Calculations on SnS-structured monolayer PbSnSSe with Sn and Se uppermost and Pb and S lowermost (in a form with no polar shift, on the polar form's lattice) with r2SCAN+rVV10 (remark: not checked against measurements) yield an energy relative to the polar phase of 5.52 meV per 4-atom cell. With r2SCAN+rVV10, we obtain for monolayer PbSnSe2 in the SnS structure, Sn and Se on top, Pb and Se at the bottom (in a form with the polar displacement along the diagonal, on its own relaxed lattice) (remark: not checked against measurements) an energy relative to the polar phase of 4.22 meV per 4-atom cell. With DFT-r2SCAN, we obtain for SnS-structured monolayer PbGeSSe with Ge and Se uppermost and Pb and S lowermost (in a form with no polar shift, on its own relaxed lattice) (remark: not checked against measurements) an energy relative to the polar phase of 88.74 meV per 4-atom cell. Calculations on an SnS-type monolayer of Si2STe (Si and S above, Si and Te below) (in a form with no polar shift, on its own relaxed lattice) with r2SCAN+rVV10 (remark: not checked against measurements; the gap closes away from the polar form, so it's sensitive to the k-mesh) yield an energy relative to the polar phase of 301.53 meV per 4-atom cell. Calculations on monolayer SiGeTe2 in the SnS structure, Si and Te on top, Ge and Te at the bottom (in a form with no polar shift, on its own relaxed lattice) with r2SCAN+rVV10 (remark: not checked against measurements; the gap closes away from the polar form, so it's sensitive to the k-mesh; the gap closes, so it's sensitive to the k-mesh) yield an energy relative to the polar phase of 86.69 meV per 4-atom cell. With r2SCAN+rVV10, we obtain for an SnS-type monolayer of Sn2STe (Sn and S above, Sn and Te below) (in a form with no polar shift, on the polar form's lattice) (remark: not checked against measurements; the gap closes away from the polar form, so it's sensitive to the k-mesh) an energy relative to the polar phase of 263.50 meV per 4-atom cell.